gaseous S(OEt)2, name: diethoxosulfur; G0W0@ωB97X-D3(BJ)//ωB97X-D3(BJ); binding energy of occupied level 7 (counted from the highest, with levels of like energy grouped): 14.6 eV; binding energy of occupied level 8 (counted from the highest, with levels of like energy grouped): 15.2 eV; binding energy of occupied level 9 (counted from the highest, with levels of like energy grouped): 15.3 eV; binding energy of occupied level 10 (counted from the highest, with levels of like energy grouped): 16.3 eV; binding energy of occupied level 11 (counted from the highest, with levels of like energy grouped): 16.8 eV; binding energy of occupied level 12 (counted from the highest, with levels of like energy grouped): 17.5 eV
a-InGaO (In:Ga = 2:1), O atom (bonded to 3 In; 3.34 Å from the defect) at an O vacancy holding one H (charge +1; as H on metal; the missing O was bonded to 2 In and 1 Ga; nearest metals Ga at 2.0 Å, In at 2.1 Å, In at 2.2 Å, In at 3.4 Å and In at 3.6 Å); r2SCAN (remark: not checked against measurements; a learned potential made the glass; includes a lasting rearrangement of the glass; without the cell's charged background, about 0.2 eV higher per unit of positive charge; with the core hole its sign may differ); initial-state O 1s binding-energy shift (relative to its element's mean in the defect-free film): -0.20 eV; initial-state O 1s binding-energy shift (relative to the same atom without the defect): 0.14 eV
a-InGaO (In:Ga = 3:1), O atom (bonded to 2 In and 1 Ga at 1.84 to 2.14 Å), quenched structure 8, no defects; r2SCAN (remark: such values missed their lab check; a learned potential made the glass); quadrupole coupling C_Q of ¹⁷O: 6.20 MHz; field-gradient asymmetry η: 0.50
amorphous In-Ga oxide (In:Ga = 1:2), Ga atom (bonded to 5 O; to 4 O without the defect; 3.81 Å from the defect) at interstitial H (charge +1; as a hydroxyl; nearest metals Ga at 2.5 Å, Ga at 2.6 Å, Ga at 2.8 Å, Ga at 2.9 Å and In at 3.1 Å); r2SCAN (remark: not checked against measurements; a learned potential made the glass; includes a lasting rearrangement of the glass; without the cell's charged background, about 0.2 eV higher per unit of positive charge; with the core hole its sign may differ); initial-state Ga 1s binding-energy shift (relative to its element's mean in the defect-free film): -0.05 eV; initial-state Ga 1s binding-energy shift (relative to the same atom without the defect): 0.21 eV
unsupported 6-cation-layer (010) slab cleaved from ferroelectric o-ZrO$_{2}$ (Pca21), c-axis polarization, clean 2×1 cell, 2 substitutional Al on Zr and 1 O vacancy per 54 Å² cell, dopants at mid-thickness; r2SCAN+rVV10 (remark: not checked against measurements; the doped film is only metastable; the k-mesh can miss a band edge); ionisation energy (face with the higher vacuum level): 8.07 eV; ionisation energy (face with the lower vacuum level): 8.03 eV; electron affinity (face with the higher vacuum level): 4.36 eV; electron affinity (face with the lower vacuum level): 4.31 eV; theoretical band gap (counting any surface states): 3.72 eV
AlN(0001) with a 3:4 ratio of adsorbed F to top-layer Al, surface F atom (bonded to Al; 0.1 Å below the adsorbate-free surface's top heavy atom; one of 5 alike) beside intact adsorbed HNMe2, adsorbed at an areal density of 1.00/nm²; HSE06 ΔSCF on r2SCAN+rVV10 geometries (remark: its lab check passed, but had no case like this; the slab has an unscreened polarization field; the slab's own field lowers the top's lines by roughly 0.55 eV against the substrate's; a bond of the surface opens); core-level F 1s binding energy (from the vacuum level of the adsorbate-free surface, calibrated to one measured line): 690.41 eV
the gas-phase ligand exchange WO2Cl2 + AlH(CH3)2 → WH(O)2Cl + Al(CH3)2Cl; CCSD(T)//ωB97X-D3(BJ) (remark: not checked against measurements; its basis overbinds saddles with such heavy atoms, so the barrier is probably too low); transition-state enthalpy at 298 K (relative to the separated reactants, singlet path, step 2 of 2): -76.9 kJ/mol
loss of one O atom from adsorbed MoO$_{2}$F$_{2}$ to the Mo(110) surface, leaving MoOF$_{2}$* and O*, at a fluorine precoverage of 10.7 atoms per nm², simulation cell of 1.12 nm² in the surface plane; r2SCAN+rVV10//rev-vdW-DF2 (remark: the same calculation in rev-vdW-DF2 missed its lab check on clean surfaces' barriers; the layer has a lower arrangement that the search missed; the layer rearranges into a higher form than its reference, and a lower one may exist; only an estimate, as no saddle converged); energy of the transition state relative to the gas-phase reactant: -3.39 eV
*SiBr$_{2}$ → *SiBr + *Br on Mo$_{5}$Si$_{3}$(110) (Si-terminated); rev-vdW-DF2 (remark: this method missed its lab check); activation barrier from the adsorbed reactant: 0.57 eV; energy of the transition state relative to the gas-phase reactant: -2.07 eV
4H-SiC (space group P6₃mc) with 1.56% of the Si atoms replaced by S (7.6×10²⁰ cm⁻³), periodic array of neutral dopants, hexagonal site beside 4 C, at the undoped r2SCAN lattice, site symmetry m, no SOC; LAK on r2SCAN geometries (remark: not checked against measurements; another form is close in energy, and other methods may prefer it); theoretical mean energy of the impurity band in the gap (above the valence band edge): 1.25 eV; theoretical bottom of the impurity band in the gap (above the valence band edge): 1.14 eV; theoretical top of the impurity band in the gap (above the valence band edge): 1.32 eV; filling of the impurity band in the gap: 100 %; share on S of the impurity band in the gap: 23 %; share on S's neighbors of the impurity band in the gap: 41 %
bare ($\bar{1}$11) surface of monoclinic ZrO$_{2}$, O atom (bonded to C, and to Zr of the surface; O-C 1.29 Å, O-surface Zr 2.16 Å) of intact adsorbed CoCp(CO)2, adsorbed at an areal density of 0.75/nm²; r2SCAN on r2SCAN+rVV10 geometries; Bader charge of O (ground state): -1.23 e
perovskite-type CaTiO$_{3}$ in which barium replaces 6 of the calcium atoms and hafnium replaces 6 of the titanium atoms in 8 formula units, one quasirandom arrangement, vanishing stress tensor, sp. gr. P1, pseudocubic directions labeled so that a ≤ b ≤ c; LDA (remark: not checked against measurements); lattice constant a: 4.040 Å; lattice constant b: 4.048 Å; lattice constant c: 4.072 Å; volume per formula unit: 66.58 Å³
monoclinic HfO2 [P21/c], S on O's site next to Si on Hf's site, charge 0, on the O site with 4 Hf at 2.14 to 2.25 Å, atom: S with 1 Si at 2.20 Å, 3 Hf at 2.50 to 2.61 Å and 4 O at 2.66 to 2.84 Å, part of the defect; PBEsol ΔSCF on r2SCAN geometries (remark: such values missed their lab check, which had only other elements); core-level S 2p binding-energy shift (relative to S on O's site at charge 0): 0.61 eV
Ru(10$\bar{1}$1) with one Ru atom 2.3 Å below the surface replaced by Ag; r2SCAN+rVV10 on rescaled rev-vdW-DF2 geometries (remark: the same calculation in rev-vdW-DF2 missed its lab check on pure metals); substitution energy (Ag taken from solid Ag, Ru returned to solid Ru): 2.27 eV; segregation energy (from the like site 4.4 Å deep, negative if this site is favored): 0.42 eV
Zn-Si co-doped h-BN-like AlN (16.7% Zn, 16.7% Si of cation sites), constrained to be planar, in-plane lattice fixed to that of wurtzite (0001) at +1% biaxial strain, one Al$_{32}$Zn$_{8}$Si$_{8}$N$_{48}$ special quasirandom structure; r2SCAN (remark: the same calculation in HSE06 missed its lab check); theoretical band gap (counting any defect levels): 2.96 eV
the reaction Hf(NH)Cl* → HfCl* + NH* on Hf/N-terminated HfN(100); harmonic transition-state theory on RPBE//rev-vdW-DF2; log10 of the forward rate constant in s⁻¹ (200 °C): -15.3; log10 of the forward rate constant in s⁻¹ (300 °C): -10.4; log10 of the forward rate constant in s⁻¹ (400 °C): -7.0; log10 of the backward rate constant in s⁻¹ (300 °C, per site at unit coverages): 8.1
In-Ga-Zn oxide (amorphous, 2:1:3 metal atomic ratio), Zn atom (bonded to 4 O; 3.56 Å from the defect) at an O vacancy holding two H (charge 0; as two H on metals; the missing O was bonded to 1 Ga and 3 Zn; nearest metals Zn at 1.9 Å, Zn at 2.0 Å, Zn at 2.5 Å, Ga at 3.2 Å and Zn at 3.3 Å); r2SCAN (remark: such values missed their lab check; a learned potential made the glass); quadrupole coupling C_Q of ⁶⁷Zn: 18.9 MHz; field-gradient asymmetry η: 0.32
zinc-blende ZnS [F-43m], Ag on Zn's site next to Na on Zn's site, in its lowest form at each charge; HSE06 (remark: not checked against measurements); change in formation energy at a hydrostatic volume change of -1.5% (charge 0): 152 meV; change in formation energy at a hydrostatic volume change of +1.5% (charge 0): -160 meV; change in formation energy at -2% biaxial strain in the (001) plane in the most favourable orientation (charge 0): -20 meV; change in formation energy at +2% biaxial strain in the (001) plane in the most favourable orientation (charge 0): -270 meV; change in formation energy at -1% strain under uniaxial stress along [110] in the most favourable orientation (charge 0): -44 meV; change in formation energy at +1% strain under uniaxial stress along [110] in the most favourable orientation (charge 0): -83 meV
β-Si3N4(10-10) with 4.5 NH2 and 4.5 NH per nm², O atom (in CHO2; bonded to C, and to Si of the surface) of the adsorbed product of the step NH2* + HCOOH → O2CH* + NH3, coverage 0.76 per nm²; HSE06 ΔSCF on r2SCAN+rVV10 geometries (remark: not checked against measurements; the product may have lower forms); core-level O 1s binding-energy shift (relative to O bonded to C in gaseous HCOOH): -1.67 eV
InAlP$_{2}$ [P$\bar{4}$m2], Fe dopant on an In site; r2SCAN with HSE06 band edges (remark: this method missed its lab check on levels); zero phonon line (electron capture at charge 0): 1.14 eV; relaxation energy (electron capture at charge 0): 0.15 eV; mean phonon energy (electron capture at charge 0): 38 meV; lower bound on the Huang Rhys factor (electron capture at charge 0): 4.1; classical barrier to nonradiative capture (electron capture at charge 0): 1.60 eV; emission width at 300 K (electron capture at charge 0): 0.23 eV
bare Si(100) in the buckled-dimer p(2×2) phase, reaction Zr(NEtMe)4 → Zr(NEtMe)3* + NEtMe* (dissociative adsorption), periodic cell with a 1.18 nm² cross section; HSE06-D3(BJ)//r2SCAN+rVV10 (remark: not checked against measurements); adsorption energy before reaction (negative if bound): -4.44 eV; reaction energy (from the separated reactants to the product): -3.37 eV; reaction energy (from the separated reactants to the product, at the best site found): -5.52 eV
Ni at the coincidence-lattice interface between Rh(111) and Si-terminated 3C-SiC(111), solute coverage 1 atom per 0.75 nm², 4:3 coincidence cell, 30° rotation, SiC strained 0.7% and 0.7%; r2SCAN (remark: this method missed its lab check; an idealized interface, with no sites tried inside the SiC; the conductor would break within itself first); Rice-Wang change in the work of separation per solute atom (negative if embrittling) (solute on the Rh fracture surface): -0.11 eV; change in the work of separation per area (solute on the Rh fracture surface): -0.02 J/m²
hexagonal wurtzite Zn$_{0.67}$Mg$_{0.33}$O(0001) slab between the Al-terminated (001) surfaces of two CoAl electrodes shorted together, N = 8 cation planes, zigzag-chain ordering of the minority cation, CoAl (CsCl type) strained to the film, monodomain; r2SCAN+rVV10 (remark: not checked against measurements); mean out-of-plane polar cation-anion offset in the bulk: 0.61 Å
Si vacancy near the 4H-SiC/nitrided SiO$_{2}$ interface, polar faces, interface 1 of nitrided SiO$_{2}$ on Si-face 4H-SiC (0001), 3.2 Å into the 4H-SiC; TASK (remark: one site in one model; a metastable level in HSE06; the defect moves or rebonds away from this site; a broken-symmetry spin state; the same calculation in HSE06 missed its lab check); transition level above valence band of 4H-SiC (0/-1): 1.09 eV
reaction of WCl$_{3}$F$_{2}$ with HF to form WCl$_{2}$F$_{3}$ and HCl in the gas phase; ωB97M-V//ωB97X-D3(BJ) (remark: this method missed its lab check on transition metals' reaction enthalpies; strong spin-orbit coupling is left out); reaction enthalpy at 298 K: -10.6 kJ/mol; Gibbs energy of reaction at 100 °C and 1 bar: -14.4 kJ/mol; Gibbs energy of reaction at 200 °C and 1 bar: -15.5 kJ/mol; Gibbs energy of reaction at 300 °C and 1 bar: -16.6 kJ/mol; Gibbs energy of reaction at 400 °C and 1 bar: -17.8 kJ/mol
vacant O site near the amorphous HfO$_{2}$/monolayer WS$_{2}$ interface, at a depth of 6.1 Å in amorphous HfO$_{2}$ from interface 2, 3-fold coordinated by Hf; HSE06+D3(BJ) (remark: one site in one model; one charge is only metastable; a nearby site is lower; a lower state of another sort isn't counted; not converged with the cell's size; a lower structure may be missing; this method missed its lab check); transition level above valence band of amorphous HfO2 (+2/0): 4.22 eV; transition level below conduction band of amorphous HfO2 (+2/0): 1.33 eV
4H-carborundum, N–Mg complex (N$_\text{C}$–Mg$_\text{Si}$), 4H polytype, charge 0, spin 1/2, on the hexagonal site of C and the quasi-cubic site of Si, about C1 symmetry, nucleus: C with 3 Si at 1.85 to 1.87 Å and 1 Mg at 2.18 Å, with the most spin; r2SCAN on HSE06 geometries; net spin on the atom (in its Voronoi cell): 0.495 electrons
TiN/o-Hf$_{0.5}$Zr$_{0.5}$O$_{2}$/TiN stack in short circuit ((001)-oriented Pca2_1 film, Ti-terminated (111) electrodes), 8 cation planes thick, ordered alloy, rock-salt TiN strained to fit the film, abrupt single-domain model, polarization counted from cubic fluorite, with W in place of all the outermost cations and 1 O added for each outermost cation at its top interface, polarized toward the top interface, planes counted from the interface that the polarization points away from; r2SCAN+rVV10 (remark: not checked against measurements); out-of-plane polar cation-anion offset in cation plane 2: 0.32 Å; out-of-plane polar cation-anion offset in cation plane 3: 0.33 Å; out-of-plane polar cation-anion offset in cation plane 4: 0.34 Å; out-of-plane polar cation-anion offset in cation plane 5: 0.35 Å; out-of-plane polar cation-anion offset in cation plane 6: 0.35 Å; out-of-plane polar cation-anion offset in cation plane 7: 0.38 Å
unpassivated TiN(100) surface, reaction AlMe2Cl → AlMeCl* + Me* (dissociative adsorption), 1.16 nm² slab cell; r2SCAN+rVV10 (remark: its electronic state is in doubt); Bader charge of the reacting Ti atom at the transition state: 1.95 e; Bader charge of the reacting Al atom at the transition state: 2.38 e; Bader charge of the reacting C atom at the transition state: -0.41 e
In-Ga-Zn oxide (amorphous, 2:3:1 metal atomic ratio), nearest metal to an H on metal at an O vacancy holding one H (charge -1; with two electrons trapped on metals); LAK ΔSCF on r2SCAN geometries (remark: not checked against measurements; a learned potential made the glass; most sites are probably less stable than at charge +1); scatter (1σ) of the core-level In 3d binding-energy shift (over 5 sites where that is In): 0.31 eV
SiH$_{3}$ on Si-terminated tetragonal MoSi$_{2}$(112) with 9.7 preadsorbed F atoms per nm², simulation cell of 1.24 nm² in the surface plane; rev-vdW-DF2 (remark: this method missed its lab check on clean surfaces; the surface itself rearranges; may include a further rebuilding of the surface); formation energy (against SiH4(g) and H2(g)): -0.11 eV; change in adsorption energy from the clean surface (positive if weaker): 0.67 eV
aqueous reaction H2O + H16GeSi9 (SMILES [SiH2]1[SiH]2[SiH2][SiH]3[SiH2][SiH]1[SiH2][SiH]([SiH2]2)[GeH2]3) → H18GeOSi9 (SMILES [OH][GeH2][SiH]1[SiH2][SiH]2[SiH2][SiH2][SiH2][SiH]([SiH2]2)[SiH2]1), purely implicit solvation in pure water, undissociated molecules at 1 M; r2SCAN-D4/SMD//B3LYP-D4 (remark: checked against only a few measurements); Gibbs energy of reaction at 25 °C: 46.6 kJ/mol